Calculations on a Si atom (bonded to 1 P at 2.31 Å and 3 Si at 2.35 to 2.37 Å; bonded to the added P; 1.8 Å into the Si from the Si/SiO2 interface at the channel's lower face) at a Si dangling bond (backed by two Si and one O) with P in place of the Si (charge 0; 0.4 Å into the Si from the Si/SiO2 interface at the channel's lower face) in a stack of HfO2/SiO2 on Si(001) with r²SCAN ΔSCF on HSE06 geometries (remark: atoms' shifts narrowly missed their lab check; one small model of the interface; the frozen core made Si's shifts 12% too large in test molecules) yield a Si 2p binding energy shift with respect to the average in the interior of defect-free silicon of 0.07 eV.
Calculations on a Si antisite on the Hf site complexed with interstitial H in hafnon (HfSiO4) (charge +1, atom: Si with 5 O at 1.69 to 1.96 Å and 1 Si at 2.53 Å, part of the defect) with r²SCAN ΔSCF (remark: such values missed their lab check; the frozen core may make Si's shifts 10 to 20% too large) yield a Si 2p core-electron binding energy shift (ΔCEBE) relative to the pristine lattice of 2.64 eV, a Si 2p initial-state CLS vs. defect-free bulk of 2.86 eV and a screening contribution to the Si 2p binding-energy shift with respect to the pristine crystal of -0.22 eV.
With r²SCAN ΔSCF on HSE06 geometries, we obtain for a Si atom (bonded to 3 C at 1.89 to 1.97 Å and 1 Si at 2.59 Å; 1.9 Å from the defect's centre; 1.9 Å into the 4H-SiC from the interface) at a C vacancy (charge -2; 3.7 Å into the 4H-SiC from the interface) in a stack of SiO2/4H-SiC(1-100) interface (remark: atoms' shifts narrowly missed their lab check; one small model of the interface; the frozen core made Si's shifts 12% too large in test molecules) a XPS binding-energy shift of Si 2p from the same atom's defect-free value of -2.02 eV.